At the r2SCAN level, La3Zn2Ge4 (lanthanum zinc germanide) [C2/m, monoclinic] shows a formation energy from the elements of -0.8 eV atom⁻¹.
At the r2SCAN level, Zr4VN4 [I4/m] shows an average Bader charge of Zr of 1.79 e, an average Bader charge of V of 0.60 e and an average Bader charge of N of -1.94 e.
At the r2SCAN+rVV10 level, BaFrAsSe4 [P21/m, monoclinic] shows a formation energy from the elements of -1.2 eV atom⁻¹.
According to r2SCAN, FeAsO [P21/c, monoclinic] has an average Bader charge of Fe of 1.04 e, an average Bader charge of As of 0.18 e and an average Bader charge of O of -1.21 e.